{"formula": "Lu2ZrRh3", "sg": "P-3m1, No. 164", "xc": "DFT (PBE)", "density [g/cm³]": 11.12, "energy above competing phases [meV/atom]": 19, "cohesive energy [eV/atom]": 6.16, "states at Fermi level [per eV per atom]": 0.71}
{"formula": "Be2(BO3)F·H2O", "sg": "P1", "xc": "r2SCAN meta-GGA", "volume [Å³ per atom]": 9.4}